Calculated properties

| formula | method | mass density [g/cm³] | mean nearest-neighbour distance [Å] | lattice parameter along the a axis [Å] | length of lattice vector c [Å] | average distance between Lu and its 8 nearest neighbours [Å] | experimental value |
|---|---|---|---|---|---|---|---|
| scheelite-type lithium lutetium fluoride | GGA-PBEsol | 6.219 | 1.941 | 5.122 | 10.50 | 2.233 | density = 6.19 g/cm³ (scheelite, single crystal), a = 5.126, c = 10.53 Å (scheelite, single crystal) |